Within HSE06, K on Al's site in zinc-blende AlAs (F-43m) (with the pure elements as reservoirs) (remark: not converged with the cell's size; not checked against measurements) is found to have a ΔHf (EF = E_VBM + Eg/2) of 3.81 eV, a most stable charge state with the Fermi level at midgap of -1 e, a defect formation energy at the valence band maximum (q = 0) of 4.00 eV, a defect formation energy at the valence band maximum (q = -1) of 4.86 eV and a defect formation energy at the valence band maximum (q = -2) of 6.42 eV.